- cubic BAs, carriers: both: PBEsol, with HSE06's band energies hole mobility from full matrix elements, along the best axis 2400 cm²/(V s), weighted hole mobility, the mobility times the density-of-states mass to the power 3/2 1000 cm²/(V s), momentum relaxation time of holes 480 fs, size of the Seebeck coefficient with 10¹⁸ holes per cm³, by that model 360 μV/K, acoustic phonons' share of the holes' resistance, to the nearest 5% 50 %, holes' density-of-states mass on HSE06's bands 0.56 mₑ
- NbGe2 (P6222), (10-11) surface: DFT-r2SCAN surface energy 1.47 J/m²